Calculated properties

[DD-PBE0 on HSE06 geometries] GaP, complex formed by Mg at the Ga position and Cd at the Ga position, charge -1, spin 1/2, about Cs symmetry, nucleus: P with 3 Ga at 2.33 to 2.35 Å and 1 Mg at 2.48 Å, 3.89 Å from the atom with the most spin: N↑ − N↓ in the atom's Voronoi cell = 0.074 electrons
[DFT (r2SCAN)] amorphous oxide of In and Ga in the atomic ratio 1:5, O atom (bonded to 1 In and 2 Ga; 3.32 Å from the defect) at an O vacancy (charge 0; the missing O was bonded to 2 In and 2 Ga; nearest metals Ga at 1.0 Å, Ga at 2.2 Å, In at 2.2 Å, In at 2.8 Å and Ga at 3.2 Å) (remark: such values missed their lab check; a learned potential made the glass; the sign means little, as η is near 1): nuclear quadrupole coupling constant C_Q of ¹⁷O = -3.73 MHz, ηQ = 0.96
[TASK] N on C's site with added H near the interface of nitrided SiO2 on the polar faces of 4H-SiC, 1.4 Å into the 4H-SiC from interface 1 (4H-SiC Si face (0001), SiO₂ nitrided) (remark: one site in one model; its depth differs with its charge; the same calculation in HSE06 missed its lab check): defect level (+2/0) above EV of 4H-SiC = 1.79 eV
[RPBE//r²SCAN+rVV10] MgF₂(110) surface, reaction Mg* + THF(g) → Mg(THF)* at a top Mg atom (originally bonded to 5 F), 1.58 nm² slab cell (remark: not checked against measurements): reaction energy of ligand uptake = -0.45 eV
[rev-vdW-DF2] AlH(CH₃)* → Al(CH₃)* + H* step on the (101) face of Al/Cu-terminated θ-CuAl₂: breaking Al-H bond distance at the TS = 2.24 angstrom, imaginary frequency of the transition state (magnitude, rigid slab) = 556 1/cm, transition-state net Bader charge of the adsorbate = -0.14 e, ZPE difference between transition state and initial state = -0.06 eV
[r²SCAN ΔSCF on r²SCAN+rVV10 geometries] hydroxylated monoclinic ZrO₂ (1̄11) facet with 4.5 μ-OH groups per nm², C atom (in C10H10ClHf; bonded to H, 2 C and Hf; one of 10 alike) of reacted HfCp2Cl2 (split into C10H10ClHf (on O) and Cl (on Zr)), adsorption density 0.75 nm⁻² (remark: not checked against measurements; other products may be lower): core-level C 1s binding-energy shift (relative to C bonded to H, 2 C and Hf in gaseous HfCp2Cl2) = -0.60 eV, initial-state part of the C 1s shift (relative to C bonded to H, 2 C and Hf in gaseous HfCp2Cl2) = 0.24 eV, final-state (screening) part of the C 1s shift (relative to C bonded to H, 2 C and Hf in gaseous HfCp2Cl2) = -0.84 eV
[DFT (r2SCAN)] InP, complex formed by Si at the In position and O at the P position, charge 0, Cs symmetry, atom: the defect's O, with 1 Si and 1 In as neighbours: largest wavenumber from the one-atom partial Hessian (rest of the lattice frozen) = 720 1/cm, ν̃_E (intermediate-stiffness axis, all other atoms fixed) = 226 1/cm, lowest principal Einstein frequency of the atom with the rest of the lattice held fixed = 210 1/cm
[ωB97X-D3(BJ)] reactant-side complex (gas-phase protolysis, Ti(NH₂)₃F + NH₃ → Ti(NH₂)₄ + HF), singlet spin state: Ti–F distance (bond broken in the reaction) = 1.81 angstrom, MBO of the Ti–F bond that breaks in the reaction = 0.84, H–N distance (bond broken in the reaction) = 1.01 angstrom, MBO of the H–N bond that breaks in the reaction = 0.97, Ti–N separation for the bond created by the reaction = 2.36 angstrom, Mayer bond order of the Ti–N bond formed in the reaction = 0.27
[rev-vdW-DF2//r²SCAN+rVV10] SiO₂(101) surface in the α-cristobalite phase with a silanol number of 4.9 OH/nm² (single silanols), etch step (*CH2)SiF(CH3)2 + HF(g) + NH3(g) → *CH3 + NH3(g) + SiF2(CH3)2(g) (HF breaking the last Si-C back bond, with NH3 as the proton's relay), A_cell = 1.63 nm² (remark: not checked against measurements; a proton is already shared or passed in the adsorbed state): co-adsorption energy of the two reactant molecules (negative if bound) = -1.57 eV
[hybrid DFT (HSE06)] hydrogen interstitial (H_i) in amorphous In-W oxide with In:W = 14:1, model 6 (156 atoms/cell), Fermi level at EC, reservoir ½H₂ (remark: a learned potential made the glass; the activation energy is too high, to judge by measurements on In-Ga-Zn oxides): E_f + Em (lowest formation energy, long-range migration barrier), q = +1 = -0.07 eV
[PBE0-D3(BJ)/SMD//B3LYP-D4] the aqueous oxidation of the Si-Ge bond of SiH(GeH3)2-GeH3 (a cluster model of SiGe) by ClO⁻, 3 further explicit waters, etchant at 1 mol/L, multistep oxidation (remark: this method missed its lab check; only the oxidant's O transfer was searched, and its Cl transfer may be much faster; ωB97M-V's barriers for Ge and SiGe are far above those from measured etch rates): effective activation Gibbs energy at 25 °C (maximum rise above the lowest preceding minimum, reactants included) = 58.1 kJ/mol, log10 of the pseudo-first-order Eyring rate constant per bond in s⁻¹ at 25 °C and 1 mol/L etchant = 2.6
[hybrid DFT (HSE06)] C [Fd-3m], Se on C's site, net spin 0 μB at charge +2 and 1 μB at charge +1 (remark: such energies were too low in their lab check): vertical luminescence energy for conduction-band electron capture, initial defect charge +2 = 1.86 eV, E_abs for electron photoemission to the conduction band from q = +1 (vertical) = 3.04 eV, vertical luminescence energy for valence-band hole capture, initial defect charge +1 = 2.26 eV, optical ionization energy (vertical) for hole detrapping from charge +2 = 3.43 eV
[PBEsol on r²SCAN geometries] MoN [Pnma, No. 62], K at the Mo position (remark: not checked against measurements; the perfect host can distort, which makes this less sure): defect formation energy of dissolved K, chemical potentials fixed by bulk K and bulk Mo = 4.24 eV
[r²SCAN+rVV10] bare Rh(111), surface Rh atom (bonded to 9 Rh, and to O of the adsorbate; 0.1 Å above the adsorbate-free surface's top heavy atom; one of 2 alike) beside the adsorbed product of the step OMe* → H2C=O* + H* (earlier: OMe is adsorbed alone), coverage 1.01 per nm² (remark: the product may have lower forms): smallest bonded Rh–Rh distance = 2.64 angstrom, maximum Rh–Rh bond length = 2.74 angstrom, rhodium–oxygen bond distance to the adsorbate = 2.14 angstrom
[r²SCAN on r²SCAN+rVV10 geometries] a free-standing (101) film of 8 cation layers cut from polar orthorhombic (Pca21) Hf0.5Zr0.5O2, polar axis c, Hf and Zr in alternate planes, with 1 HCl taken up on each face per 37 Å² cell (remark: not checked against measurements; it may have no barrier to the lower form; sensitive to the arrangement of H; only metastable): vacuum level offset ΔE_vac (positive polar face minus negative polar face) = -1.94 eV
[DFT (r2SCAN)] MgAl₂O₄ spinel [Fd3̄m, No. 227], interstitial Ti (remark: the spin is unsure; a lower state may be missing): Ti local moment for q = +2 (PAW sphere) = 1.65 μB, Ti local moment for q = +1 (PAW sphere) = 2.29 μB, Ti local moment for q = 0 (PAW sphere) = 1.47 μB
[LC-ωPBE-D3(BJ)/SMD//B3LYP-D4] aqueous Si-O scission with HF₂⁻ as the etching species (Si(OSiH₃)F₂-OSiH₃ cluster for SiO₂), extra explicit waters: 4, etchant: 1 M, mechanism: associative (remark: this method missed its lab check): free energy of the product complex with respect to the isolated reactants at 25 °C = 1.2 kJ/mol
[r²SCAN-D4/SMD//B3LYP-D4] wet-etch step in which HF in water breaks the In-As bond of the InAs cluster model In(OH)₂(H₂O)-AsH₂, 4 additional explicit H₂O, etchant at 1 mol L⁻¹, path starting with binding of the new group at the metal center (remark: this method missed its lab check; no saddle was found, so a constrained structure stands in for it; includes the metal's uptake of water; the metal may hold too few waters): Gibbs free energy change at 25 °C from the separated reactants to transition state 1 (In-F bond-forming step) = 8.0 kJ/mol
[r²SCAN on HSE06 geometries] zinc-blende GaAs [F-43m], interstitial Fe, charge +2, spin 2, about C3v symmetry, nucleus: As with 1 Fe at 2.48 Å and 4 Ga at 2.51 to 2.55 Å, 2.48 Å from the atom with the most spin, mean of 3 alike (remark: the isotropic part lacks core polarization; in a test radical the isotropic part was over 25% off the all-electron value): ⁷⁵As isotropic hyperfine coupling constant a_iso = 11.2 MHz, ⁷⁵As anisotropic HFCC (A∥ − A_iso)/2 = 5.19 MHz
[hybrid DFT (HSE06)] an As dangling bond (backed by two Ga) near the interface of Al2O3 on As-terminated GaAs(001), 0.7 Å into the GaAs from interface 1, the upper As-terminated (001) face of GaAs against Al2O3, total charge 0, reaction: among the atoms of As• + NH3, a step that breaks As-As, Al-N and N-H and forms As-N, As-H and Al-N (remark: one path at one site in one model; a more direct path may be much lower; the dangling bond's spin starts on another atom; more than one step, with one saddle converged; not checked against measurements): Ea (forward) = 2.68 eV, barrier height for the reverse reaction = 1.92 eV
[r²SCAN on r²SCAN+rVV10 geometries] pristine α-Al₂O₃(0001), surface Al atom (bonded to 3 O, and to Si of the adsorbate; 0.5 Å above the adsorbate-free surface's top heavy atom) beside intact adsorbed SiH2, adsorption density 0.73 nm⁻² (remark: at best metastable, as a reacted form is lower): Al Bader charge (ground state) = 2.34 e, final-state partial charge on Al from Bader analysis, including the charge of the core hole = 2.16 e
[r²SCAN molecular dynamics] surface obtained by adding 8.4 O atoms per nm² to the bare (100) face of TiN, recoil ejection of TiO from the surface, outward-normal kick to the whole TiO group incl. shared ligands, 1 Ti-N, 3 Ti-O and 1 O-Ti bonds to the surface, Ti 0.25 Å below the highest atom, 0.71 nm² cell, 0 K, one trajectory, 16.47 eV recoil: atomic-sphere magnetic moment of the TiO group at t = 7.77 fs = 0.00 μB, atomic-sphere magnetic moment of the TiO group at t = 16.13 fs = 0.39 μB, atomic-sphere magnetic moment of the TiO group at t = 25.46 fs = 0.60 μB, atomic-sphere magnetic moment of the TiO group at t = 34.53 fs = 0.79 μB, atomic-sphere magnetic moment of the TiO group at t = 47.79 fs = 0.95 μB, atomic-sphere magnetic moment of the TiO group at t = 62.43 fs = 0.92 μB
[HISS] hexagonal La₂O₃ [P3̄m1, No. 164], Ni at the La position, overall spin moment 1 μB when the defect charge is -2, 0 μB when it is -3 (remark: it has rearranged away from the named sites; a lower electronic state was found; such values missed their lab check): relaxation energy in charge state -2, from the equilibrium geometry of charge state -3 = 1.29 eV, Huang–Rhys factor S for relaxation in charge state -2 from the geometry of charge state -3 = 49, effective mode energy in charge state -2, one-dimensional -2/-3 configuration coordinate = 22 meV, relaxation energy in charge state -3, from the equilibrium geometry of charge state -2 = 1.69 eV, Huang–Rhys factor S for relaxation in charge state -3 from the geometry of charge state -2 = 66, effective mode energy in charge state -3, one-dimensional -2/-3 configuration coordinate = 23 meV
[detailed balance with unit sticking on r²SCAN+rVV10//rev-vdW-DF2] Al(CH3CH(CH2)CH3)2(MeCp) adsorbed on Al-terminated D023-ZrAl3(110) (remark: the same calculation in rev-vdW-DF2 missed its lab check on binding energies): log10(kd/s⁻¹) for desorption at 200 °C = 5.6, log10(kd/s⁻¹) for desorption at 300 °C = 8.0, log10(kd/s⁻¹) for desorption at 400 °C = 9.6
[rev-vdW-DF2//r²SCAN+rVV10] hydroxylated bixbyite-type In₂O₃(111), 3.4 bridging OH/nm², etch step *In + *OH + HF(g) + HF(g) → *In-F + HF(g) + H2O(g) (HF turning OH into H2O, with a second HF as the proton's relay), A_cell = 1.78 nm² (remark: not checked against measurements): co-adsorption energy of the two reactant molecules (negative if bound) = -1.09 eV, ΔE_rxn with reactants and products at infinite separation = -0.38 eV, ΔE (separated reactants → adsorbed products) = -2.04 eV
[DFT (r2SCAN)] amorphous Ga-Zn oxide (Ga:Zn = 5:1), Ga atom (bonded to 4 O; 3.91 Å from the defect) at interstitial H (charge +1; as a hydroxyl; nearest metals Ga at 2.3 Å, Ga at 2.4 Å, Ga at 2.6 Å, Zn at 2.6 Å and Ga at 3.1 Å) (remark: such values missed their lab check; a learned potential made the glass): ⁷¹Ga quadrupole coupling C_Q (eQV_zz/h) = -18.1 MHz, ηQ = 0.59
[rev-vdW-DF2//r²SCAN+rVV10] bare silicon (001) wafer surface, 2×1 reconstructed, reaction AsH3(g) → AsH2* + H* (dissociative adsorption; AsH2 goes to the As atom and H to the Si atom) at the two atoms of one dimer (bare Si and bare As), in-plane supercell area 2.36 nm² (remark: not checked against measurements): E(product) − E(separated reactants) = -1.30 eV
[TASK on r²SCAN+rVV10 geometries] a shorted capacitor of polar (Pca21) ZrO2 (001) between W(110) electrodes, 8 cation planes thick, bcc W strained to fit the film, abrupt single-domain model, polarization counted from cubic fluorite, with 1/2 N added for each outermost cation at its top interface, polarized away from the top interface (remark: not checked against measurements): change in the top electron barrier on going from the stoichiometric to the off-stoichiometric interface = -0.07 eV
[DD-RSH-CAM] ordered Sc₀.₁₂₅Al₀.₈₇₅N [Cm, No. 8], interstitial Ag, alloy with an ordered atomic arrangement (remark: a lower state may be missing; not converged with the cell's size; less sure for a partly filled d or f shell; a charge may not be stable; this method missed its lab check): charge-state transition level (−/2−) referenced to the VBM = 5.97 eV, charge-state transition level (−/2−) under the CBM = 0.03 eV
[r²SCAN ΔSCF on r²SCAN+rVV10 geometries] clean β-Si₃N₄(0001) slab, surface N atom (bonded to 2 Si, and to Hf of the adsorbate; 0.2 Å below the adsorbate-free surface's top heavy atom; one of 3 alike) beside intact adsorbed Hf(NEtMe)4, adsorption density 0.67 nm⁻² (remark: its lab check passed, but had no case like this; the surface is metastable, as it has a lower form; partly dissociated, with a bond stretched by over 18%): EB(N 1s) (adsorbate-free surface E_vac = 0, calibrated to one experimental line) = 401.92 eV, N 1s core-level shift with respect to the substrate line = -0.72 eV, initial-state N 1s chemical shift referenced to the substrate signal = -0.42 eV, screening component of the substrate-referenced nitrogen 1s binding-energy shift = -0.30 eV
[r²SCAN+rVV10] clean Si(100)-p(2×2) with buckled dimers, Mo atom (bonded to 5 Cl) of intact adsorbed MoCl5, adsorption density 0.85 nm⁻² (remark: may be in another magnetic state; at best metastable, as a reacted form is lower): d_min(Mo–Cl) = 2.28 angstrom, longest Mo-Cl bond distance = 2.50 angstrom, height above the topmost non-hydrogen atom of the adsorbate-free surface = 1.5 angstrom
[r²SCAN with semicore states] amorphous In-Ga oxide (In:Ga = 1:2), Ga atom (bonded to 4 O at 1.80 to 1.94 Å) (the lower in coupling of 2 such), defect-free, quenched sample 3 (remark: such values missed their lab check; a learned potential made the glass): ⁷¹Ga quadrupole coupling C_Q (eQV_zz/h) = 24.4 MHz